Task: estimate the HSE06 result for tantalum on the chromium site in C11b Cr₂Al (on 1 of 18 sublattice sites).
Answer: density of states within about 0.4 eV of the Fermi level 0.473 states/eV per atom

Q: What does HSE06 give for titanium on the niobium site in HfNbCS (P6̄m2) (on 1 of 8 sublattice sites)?
A: The density of states within about 0.4 eV of the Fermi level is 0.275 states/eV per atom.

Task: estimate the r²SCAN result for a neutral platinum vacancy (site 1 of 3) in strontium platinum aluminum silicide (Sr₂Pt₄AlSi₃) (P4̄m2) (periodic cell with 30 atoms).
Answer: density of states within about 0.4 eV of the Fermi level 0.474 states/eV per atom

Task: estimate the vdW-DF3-opt2 result for O substituting for N (next to 3 Mo and 3 Ti) in TiMo2RuN4 (P-3m1) (1 in 16) (remark: doubtful: the cells may differ in a second way, such as a distortion that only some of them made, so their differences needn't come from the stated change).
Answer: density of states within about 0.4 eV of the Fermi level 0.620 states/eV per atom

Task: estimate the LDA result for yttrium on the hafnium site (next to 3 Se and 3 Te) in Hf₂ZrSeTe₅ (P3m1) (dopant: Y, 25%).
Answer: density of states within about 0.4 eV of the Fermi level 0.326 states/eV per atom

Q: What does HSE06 give for NbMoSeTe₃ (P3m1)?
A: The density of states within about 0.4 eV of the Fermi level is 0.174 states/eV per atom, the spin polarisation near the Fermi level is -38.86 % and the largest spin moment on one atom is 0.617 μB.

Q: What does TPSS give for hafnium on the scandium site in CrB-type ScSi (Cmcm) (on 1 of 14 sublattice sites)?
A: The density of states within about 0.4 eV of the Fermi level is 0.515 states/eV per atom.

Task: estimate the r²SCAN result for Hf4Zr3C2N5 (P1).
Answer: density of states within about 0.4 eV of the Fermi level 0.264 states/eV per atom

Task: estimate the optB88-vdW result for a neutral native silicon interstitial in Si₇C₅Ge₂ (Imm2) (periodic cell with 28 atoms).
Answer: density of states within about 0.4 eV of the Fermi level 0.125 states/eV per atom

Q: What does r²SCAN give for a neutral copper vacancy (site 5 of 5) in intermetallic LaCu₁₀In (Pmmm) (periodic cell with 24 atoms)?
A: The density of states within about 0.4 eV of the Fermi level is 0.397 states/eV per atom.

Task: estimate the HSE06 result for VIr6Rh (P4/mmm).
Answer: density of states within about 0.4 eV of the Fermi level 0.686 states/eV per atom

Q: What does r²SCAN give for tantalum cobalt iridium germanide (Ta₂CoIrGe₂) (Cmm2) (remark: doubtful: the average over energy may be far from the value at the Fermi level itself, and can even change the other way)?
A: The density of states within about 0.4 eV of the Fermi level is 0.402 states/eV per atom.